Within LAK, Ti substituting for Pt in Pt2B in P63/mmc (1 in 16) (remark: doubtful: it includes the strain energy of another functional's geometry) is found to have a substitutional energy of -1.53 eV. Nb-site Hf (site 1 of 4) in monoclinic Nb7 Ta2 in C2/m (1 out of 28) was studied in HSE, where its substitutional energy equals 0.29 eV.